Computed values

Q: What does r²SCAN give for K2ZrGe2O7 (C2/c)?
A: The phonon cutoff frequency is 919 cm⁻¹, the zone-center wavenumber ν_LO of the highest longitudinal mode is 901 cm⁻¹, the phonon band center is 346 cm⁻¹, the Debye temperature from the mean lattice vibrational frequency is 664 K, the width of the largest phonon bandgap is 157 cm⁻¹ and the E_ZPE is 64.4 meV atom⁻¹.